H2 on Cl/Ru(0001) at an Cl precoverage of 6.9 atoms/nm², 1.02 nm² of surface per periodic cell
functional: optB88-vdW//rev-vdW-DF2
remark: the same calculation in rev-vdW-DF2 missed its lab check on clean surfaces; it may split as it lands; it binds differently on the clean surface
change in adsorption energy relative to the clean surface (positive = weaker binding): 0.37 eV